Cu6 Sr2 Zn3 (R3̄c) by r2SCAN meta-GGA → electric field gradient (EFG) Vzz at strontium nuclei 3.10 ×10²¹ V/m², (Vxx − Vyy)/Vzz at the Sr site 0.00, Sr quadrupolar coupling constant CQ (absolute value) 22.9 MHz, highest nuclear quadrupole resonance frequency of strontium 3.81 MHz, electric field gradient (EFG) Vzz at copper nuclei 4.00 ×10²¹ V/m², (Vxx − Vyy)/Vzz at the Cu site 0.73